amorphous In-Ga oxide (In:Ga = 1:5), O atom (bonded to 1 In and 2 Ga; 3.43 Å from the defect) at interstitial H (charge +1; as a hydroxyl; nearest metals Ga at 2.3 Å, Ga at 2.5 Å, Ga at 2.5 Å, Ga at 2.7 Å and Ga at 3.2 Å)
functional: LAK on r2SCAN geometries
remark: such values missed their lab check; a learned potential made the glass
quadrupole coupling C_Q of ¹⁷O: 5.55 MHz

amorphous In-Ga-Zn oxide (In:Ga:Zn = 5:1:3), O atom (neighbours Ga at 1.82 Å (which has 4 O), Zn at 1.99 Å (4 O), In at 2.10 Å (5 O); 2.57 Å from the defect) at an O vacancy (charge +2; the missing O was bonded to 2 In and 1 Ga; nearest metals In at 1.4 Å, In at 2.5 Å, Zn at 2.9 Å, Ga at 3.0 Å and Zn at 3.3 Å)
functional: LAK on r2SCAN geometries
remark: such values missed their lab check; a learned potential made the glass; includes a lasting rearrangement of the glass
quadrupole coupling C_Q of ¹⁷O: 5.64 MHz
field-gradient asymmetry η: 0.23

amorphous Ga2O3, O atom (bonded to 3 Ga; 3.42 Å from the defect) at an O vacancy (charge +2; the missing O was bonded to 3 Ga; nearest metals Ga at 1.9 Å, Ga at 2.2 Å, Ga at 2.9 Å, Ga at 3.0 Å and Ga at 3.2 Å)
functional: HSE06 on r2SCAN geometries
remark: such values missed their lab check; a learned potential made the glass; includes a lasting rearrangement of the glass
quadrupole coupling C_Q of ¹⁷O: 6.28 MHz

amorphous Ga-Zn-O with Ga:Zn = 1:5, O atom (bonded to 4 Zn at 1.95 to 2.06 Å) (the lower in coupling of 2 such), pristine, quenched model 6
functional: r2SCAN with semicore states
remark: such values missed their lab check; a learned potential made the glass
quadrupole coupling C_Q of ¹⁷O: -1.67 MHz

amorphous Ga-Zn-O with Ga:Zn = 2:1, O atom (bonded to 2 Ga and 1 Zn; 2.81 Å from the defect) at interstitial H (charge -1; as H on metal; nearest metals Ga at 1.5 Å, Ga at 2.5 Å, Ga at 2.8 Å, Ga at 3.0 Å and Ga at 3.1 Å)
functional: LAK on r2SCAN geometries
remark: such values missed their lab check; a learned potential made the glass; usually not the lowest form at this charge
quadrupole coupling C_Q of ¹⁷O: 4.42 MHz

amorphous In-Zn-O with In:Zn = 2:1, O atom (bonded to 2 In and 1 Zn at 1.87 to 2.13 Å), pristine, quenched model 3
functional: r2SCAN with semicore states
remark: such values missed their lab check; a learned potential made the glass
quadrupole coupling C_Q of ¹⁷O: 4.58 MHz

In-Ga-Zn oxide (amorphous, 1:2:1 metal atomic ratio), O atom (bonded to 3 Ga; 2.73 Å from the defect) at an O vacancy holding two H (charge +2; as one H on metal and a hydroxyl; the missing O was bonded to 2 Ga and 1 Zn; nearest metals Ga at 1.6 Å, Zn at 2.7 Å, Ga at 2.8 Å, Ga at 2.8 Å and Ga at 3.1 Å)
functional: r2SCAN meta-GGA
remark: such values missed their lab check; a learned potential made the glass
quadrupole coupling C_Q of ¹⁷O: 5.85 MHz
field-gradient asymmetry η: 0.12

amorphous In-Zn-O with In:Zn = 1:1, O atom (bonded to 3 In at 2.08 to 2.15 Å), pristine, quenched model 6
functional: LAK on r2SCAN geometries
remark: such values missed their lab check; a learned potential made the glass
quadrupole coupling C_Q of ¹⁷O: 4.88 MHz

In-Ga-Zn oxide (amorphous, 3:2:1 metal atomic ratio), O atom (bonded to 1 Ga and 2 Zn; 3.09 Å from the defect) at an O vacancy (charge +2; the missing O was bonded to 3 In and 1 Zn; nearest metals In at 2.3 Å, In at 2.3 Å, Zn at 2.5 Å, In at 2.5 Å and Ga at 3.4 Å)
functional: HSE06 on r2SCAN geometries
remark: such values missed their lab check; a learned potential made the glass; includes a lasting rearrangement of the glass
quadrupole coupling C_Q of ¹⁷O: 5.80 MHz

amorphous In-Zn-O with In:Zn = 1:2, O atom (bonded to 2 In and 2 Zn; 2.85 Å from the defect) (the higher in coupling of 2 such) at an O vacancy with two H 4.1 and 4.2 Å away (charge 0; as two H on metals; the missing O was bonded to 4 In; the metals nearest to the vacant site are In at 2.3 Å, In at 2.6 Å, In at 2.6 Å, In at 2.8 Å and Zn at 3.0 Å)
functional: HSE06 on r2SCAN geometries
remark: such values missed their lab check; a learned potential made the glass
quadrupole coupling C_Q of ¹⁷O: 3.12 MHz

amorphous In-Ga-O with In:Ga = 1:2, O atom (bonded to 3 Ga; 3.27 Å from the defect) at interstitial H (charge -1; as a hydroxyl; nearest metals Ga at 2.5 Å, Ga at 2.6 Å, In at 2.8 Å, In at 3.0 Å and In at 3.1 Å)
functional: r2SCAN meta-GGA
remark: such values missed their lab check; a learned potential made the glass; metals trap two of the electrons, and in HSE06 such forms are almost never as stable as charge +1; includes a lasting rearrangement of the glass
quadrupole coupling C_Q of ¹⁷O: -3.26 MHz
field-gradient asymmetry η: 0.62

amorphous In-Zn-O with In:Zn = 1:5, O atom (bonded to 4 Zn; 2.72 Å from the defect) at an O vacancy (charge +2; the missing O was bonded to 4 Zn; nearest metals Zn at 1.7 Å, Zn at 2.4 Å, Zn at 2.7 Å, Zn at 2.9 Å and In at 3.1 Å)
functional: LAK on r2SCAN geometries
remark: such values missed their lab check; a learned potential made the glass; includes a lasting rearrangement of the glass
quadrupole coupling C_Q of ¹⁷O: -2.29 MHz

In-Ga-Zn oxide (amorphous, 1:3:6 metal atomic ratio), O atom (bonded to 1 In, 1 Ga and 1 Zn; 3.15 Å from the defect) at interstitial H (charge -1; as H on metal; nearest metals Zn at 1.7 Å, Ga at 1.9 Å, Ga at 2.8 Å, In at 2.8 Å and Zn at 2.9 Å)
functional: LAK on r2SCAN geometries
remark: such values missed their lab check; a learned potential made the glass; usually not the lowest form at this charge
quadrupole coupling C_Q of ¹⁷O: 4.87 MHz

amorphous Ga-Zn oxide (Ga:Zn = 5:1), O atom (bonded to 2 Ga and 2 Zn at 1.89 to 2.11 Å), defect-free, quenched sample 8
functional: LAK on r2SCAN geometries
remark: such values missed their lab check; a learned potential made the glass
quadrupole coupling C_Q of ¹⁷O: 3.36 MHz

amorphous In-Ga-Zn oxide (In:Ga:Zn = 4:1:1), O atom (bonded to 2 In and 2 Ga; 2.70 Å from the defect) at an O vacancy holding two H (charge 0; as two H on metals; the missing O was bonded to 4 In; nearest metals In at 2.1 Å, In at 2.2 Å, In at 2.3 Å, In at 2.4 Å and Ga at 3.2 Å)
functional: HSE06 on r2SCAN geometries
remark: such values missed their lab check; a learned potential made the glass
quadrupole coupling C_Q of ¹⁷O: 4.33 MHz

In-Ga-Zn oxide (amorphous, 2:3:1 metal atomic ratio), O atom (bonded to 2 In and 1 Ga; 2.64 Å from the defect) at interstitial H (charge -1; as H on metal; nearest metals In at 2.0 Å, In at 2.0 Å, Ga at 2.6 Å, Zn at 3.2 Å and In at 3.3 Å)
functional: r2SCAN meta-GGA
remark: such values missed their lab check; a learned potential made the glass; usually not the lowest form at this charge
quadrupole coupling C_Q of ¹⁷O: 4.62 MHz
field-gradient asymmetry η: 0.55

amorphous In-Ga oxide (In:Ga = 3:1), O atom (bonded to 2 In and 1 Ga at 1.85 to 2.07 Å), defect-free, quenched sample 8
functional: r2SCAN with semicore states
remark: such values missed their lab check; a learned potential made the glass
quadrupole coupling C_Q of ¹⁷O: 4.14 MHz

amorphous In-Ga-Zn oxide (In:Ga:Zn = 1:4:1), O atom (bonded to 1 In and 2 Ga; 3.74 Å from the defect) at an O vacancy holding one H (charge +1; as H on metal; the missing O was bonded to 1 In and 2 Ga; nearest metals Ga at 2.1 Å, In at 2.5 Å, Ga at 2.6 Å, Ga at 3.2 Å and Ga at 3.4 Å)
functional: r2SCAN meta-GGA
remark: such values missed their lab check; a learned potential made the glass
quadrupole coupling C_Q of ¹⁷O: 5.66 MHz
field-gradient asymmetry η: 0.16

amorphous Ga-Zn-O with Ga:Zn = 1:1, O atom (bonded to 1 Ga and 3 Zn; 3.32 Å from the defect) at an O vacancy holding one H (charge -1; as H on metal; the missing O was bonded to 2 Ga and 1 Zn; nearest metals Zn at 1.7 Å, Ga at 1.9 Å, Zn at 2.5 Å, Zn at 3.0 Å and Ga at 3.1 Å)
functional: LAK on r2SCAN geometries
remark: such values missed their lab check; a learned potential made the glass; metals trap two of the electrons; includes a lasting rearrangement of the glass
quadrupole coupling C_Q of ¹⁷O: 3.06 MHz

amorphous In-Zn-O with In:Zn = 1:3, O atom (bonded to 3 In and 1 Zn; 3.08 Å from the defect) at interstitial H (charge +1; as a hydroxyl; nearest metals Zn at 2.4 Å, Zn at 2.5 Å, In at 2.6 Å, In at 2.9 Å and Zn at 2.9 Å)
functional: LAK on r2SCAN geometries
remark: such values missed their lab check; a learned potential made the glass; includes a lasting rearrangement of the glass
quadrupole coupling C_Q of ¹⁷O: 2.26 MHz

In-Ga-Zn oxide (amorphous, 3:1:1 metal atomic ratio), O atom (bonded to 2 In and 1 Zn; to 3 In and 1 Zn without the defect; 3.88 Å from the defect) at interstitial H (charge +1; as a hydroxyl; nearest metals Zn at 2.4 Å, Zn at 2.4 Å, In at 2.7 Å, In at 2.9 Å and Ga at 3.0 Å)
functional: HSE06 on r2SCAN geometries
remark: such values missed their lab check; a learned potential made the glass; the sign means little, as η is near 1
quadrupole coupling C_Q of ¹⁷O: -4.42 MHz

amorphous In-Zn-O with In:Zn = 5:1, O atom (bonded to 3 In; 3.41 Å from the defect) at interstitial H (charge -1; as H on metal; nearest metals In at 1.9 Å, In at 1.9 Å, In at 2.3 Å, In at 3.0 Å and Zn at 3.6 Å)
functional: r2SCAN meta-GGA
remark: such values missed their lab check; a learned potential made the glass; usually not the lowest form at this charge
quadrupole coupling C_Q of ¹⁷O: 3.30 MHz
field-gradient asymmetry η: 0.70

In-Ga-Zn oxide (amorphous, 2:1:3 metal atomic ratio), O atom (bonded to 1 In and 3 Zn at 1.89 to 2.11 Å), pristine, quenched model 4
functional: LAK on r2SCAN geometries
remark: such values missed their lab check; a learned potential made the glass
quadrupole coupling C_Q of ¹⁷O: 2.20 MHz

amorphous In-Ga-O with In:Ga = 2:1, O atom (bonded to 4 In; 3.04 Å from the defect) at an O vacancy (charge 0; the missing O was bonded to 2 In and 1 Ga; nearest metals Ga at 1.6 Å, In at 1.9 Å, In at 2.6 Å, Ga at 3.1 Å and In at 3.6 Å)
functional: HSE06 on r2SCAN geometries
remark: such values missed their lab check; a learned potential made the glass
quadrupole coupling C_Q of ¹⁷O: 2.23 MHz

In-Ga-Zn oxide (amorphous, 10:1:1 metal atomic ratio), O atom (bonded to 4 In; 3.18 Å from the defect) at an O vacancy with one H 2.1 Å away (charge -1; as H on metal; the missing O was bonded to 3 In and 1 Zn; the metals nearest to the vacant site are In at 1.6 Å, In at 1.8 Å, Zn at 2.4 Å, In at 2.8 Å and In at 3.5 Å)
functional: r2SCAN meta-GGA
remark: such values missed their lab check; a learned potential made the glass; it may ionize in a larger cell; metals trap two of the electrons, and in HSE06 such forms are almost never as stable as charge +1; the sign means little, as η is near 1
quadrupole coupling C_Q of ¹⁷O: 1.23 MHz
field-gradient asymmetry η: 0.96

amorphous Ga-Zn-O with Ga:Zn = 1:2, O atom (bonded to 1 Ga and 3 Zn; to 1 Ga and 2 Zn without the defect; 2.49 Å from the defect) at interstitial H (charge -1; as H on metal; nearest metals Zn at 1.7 Å, Ga at 1.7 Å, Ga at 2.7 Å, Zn at 2.8 Å and Zn at 3.1 Å)
functional: LAK on r2SCAN geometries
remark: such values missed their lab check; a learned potential made the glass; usually not the lowest form at this charge
quadrupole coupling C_Q of ¹⁷O: 2.84 MHz

amorphous InGaZnO4 with a low mass density of 5.24 g cm⁻³, O atom (bonded to 1 In and 2 Zn; to 1 In, 1 Ga and 2 Zn without the defect; 3.46 Å from the defect) at an O vacancy with one H 3.1 Å away (charge -1; as H on metal; the missing O was bonded to 1 In, 2 Ga and 1 Zn; the metals nearest to the vacant site are Zn at 1.6 Å, In at 2.0 Å, Ga at 2.3 Å, In at 3.2 Å and Ga at 3.4 Å)
functional: LAK on r2SCAN geometries
remark: such values missed their lab check; a learned potential made the glass; it may ionize in a larger cell; metals trap two of the electrons, and in HSE06 such forms are almost never as stable as charge +1
quadrupole coupling C_Q of ¹⁷O: 3.99 MHz

In-Ga-Zn oxide (amorphous, 3:1:2 metal atomic ratio), O atom (bonded to 2 In, 1 Ga and 1 Zn; 3.53 Å from the defect) at an O vacancy holding one H (charge -1; as H on metal; the missing O was bonded to 3 In and 1 Ga; nearest metals In at 2.0 Å, Ga at 2.1 Å, In at 2.2 Å, In at 2.2 Å and Zn at 3.3 Å)
functional: r2SCAN meta-GGA
remark: such values missed their lab check; a learned potential made the glass; it may ionize in a larger cell; metals trap two of the electrons, and in HSE06 such forms are almost never as stable as charge +1
quadrupole coupling C_Q of ¹⁷O: -1.19 MHz
field-gradient asymmetry η: 0.88

In-Ga-Zn oxide (amorphous, 4:2:3 metal atomic ratio), O atom (bonded to 1 In and 2 Ga; 3.34 Å from the defect) at an O vacancy holding one H (charge -1; as H on metal; the missing O was bonded to 2 In and 2 Zn; nearest metals In at 1.7 Å, In at 2.1 Å, Zn at 2.3 Å, Zn at 2.3 Å and In at 3.2 Å)
functional: LAK on r2SCAN geometries
remark: such values missed their lab check; a learned potential made the glass; metals trap two of the electrons, and in HSE06 such forms are almost never as stable as charge +1
quadrupole coupling C_Q of ¹⁷O: 4.78 MHz